{"formula": "monoclinic HfO2", "sg": "P21/c", "case": "C on O's site next to Y on Hf's site, charge 0, spin 1/2, on the O site with 3 Hf at a mean 2.08 Å, about C1 symmetry, nucleus: Hf with 6 O at 2.07 to 2.27 Å and 1 C at 2.23 Å, 2.23 Å from the atom with the most spin", "xc": "PBEsol on HSE06 geometries", "remark": "the isotropic part lacks core polarization", "A_iso(¹⁷⁷Hf) [MHz]": -16.3, "axial part (A∥ − A_iso)/2 of the ¹⁷⁷Hf hyperfine tensor [MHz]": 1.19}